## LuRbO<sub>2</sub> (R-3m)
DFT-r2SCAN results
formation enthalpy: -2.95 eV atom⁻¹